[rev-vdW-DF2//r²SCAN+rVV10] HCl on 1 ML H-capped Si(111) (one H atop each top Si), molecular adsorption, coverage 0.87 nm⁻² (remark: not checked against measurements): energy of adsorption, negative when adsorption is favorable = -0.13 eV
[RPBE-D3//r²SCAN+rVV10] AlCl3/a-HfO2 with 6.7 surface OH groups per nm², molecular adsorption, coverage 0.84 nm⁻² (remark: not checked against measurements; one small patch, and a learned potential made the glass; counts from the monomer, though the vapour can be largely dimers; a bond of the surface opens): energy of adsorption, negative when adsorption is favorable = -2.47 eV
[RPBE//rev-vdW-DF2] Al(CH3)3 adsorbed on Al-terminated θ-CuAl2(001) precovered with 1.6 hfac per nm², 1.83 nm² cell, hfac: hexafluoroacetylacetonate (remark: the same calculation in rev-vdW-DF2 missed its lab check on clean surfaces; the surface itself rearranges): Ead (negative = bound) = -0.02 eV
[rev-vdW-DF2] clean RuAl(110) with adsorbed CHF3, molecular adsorption, coverage 1.00 nm⁻² (remark: the same calculation in r2SCAN+rVV10 missed its lab check): energy of adsorption, negative when adsorption is favorable = -0.19 eV
[RPBE-D3//r²SCAN+rVV10] PH3 adsorbed on single-layer WSe2 without a substrate, molecular adsorption, coverage 0.66 nm⁻² (remark: not checked against measurements): energy of adsorption, negative when adsorption is favorable = -0.21 eV
[ωB97M-V//r²SCAN+rVV10] bis(1-dimethylamino-2-methyl-2-propoxo)nickel adsorbed on α-cristobalite SiO2(101) with 4.9 single silanols per nm², coverage 0.61 per nm², intact (remark: the same calculation in r2SCAN+rVV10 missed its lab check): energy of adsorption, negative when adsorption is favorable = -1.86 eV
[r²SCAN+rVV10] InEt3 adsorbed on hydroxylated wurtzite ZnO(0001), with 5.6 bridging OH per nm², molecular adsorption, coverage 0.92 nm⁻² (remark: not checked against measurements; the slab has an unscreened polarization field; at best metastable, as a reacted form is lower in r2SCAN+rVV10; a bond of the surface opens): energy of adsorption, negative when adsorption is favorable = -1.84 eV
[optB88-vdW//rev-vdW-DF2] TaI4 adsorbate on an ε-TaN(10-11) slab with N termination (remark: the same calculation in rev-vdW-DF2 missed its lab check; some starts fell apart, so it may be short-lived): Ead (negative = bound) = -5.49 eV, formation energy referenced to solid Ta and gas-phase HI and H2 = -7.84 eV
[vdW-DF2] SiCl4 adsorbed on the clean Rh(111) surface, molecular adsorption, coverage 1.01 nm⁻² (remark: the same calculation in r2SCAN+rVV10 missed its lab check; at best metastable, as a reacted form is lower in r2SCAN+rVV10): energy of adsorption, negative when adsorption is favorable = -0.45 eV
[vdW-DF2] AlEt3 adsorbed on bare NiSi(010), in the setting Pnma, whose b is the shortest axis, molecular adsorption, coverage 0.89 nm⁻² (remark: not checked against measurements; the thin slab distorts; counts from the monomer, though the vapour can be largely dimers; the surface is metastable, as it has a lower form; at best metastable, as a reacted form is lower in r2SCAN+rVV10): energy of adsorption, negative when adsorption is favorable = -0.50 eV
[r²SCAN+rVV10] tricarbonyl(2,3-dimethylbutadiene)ruthenium adsorbed on bare W(110), molecular adsorption, coverage 0.88 nm⁻² (remark: this method missed its lab check; at best metastable, as a reacted form is lower in r2SCAN+rVV10): energy of adsorption, negative when adsorption is favorable = -5.74 eV
[HSE06-D3//r²SCAN+rVV10] N2 on the hydroxylated (-111) facet of monoclinic-phase ZrO2 bearing 4.5 bridging OH nm⁻², molecular adsorption, coverage 0.75 nm⁻² (remark: not checked against measurements): energy of adsorption, negative when adsorption is favorable = -0.32 eV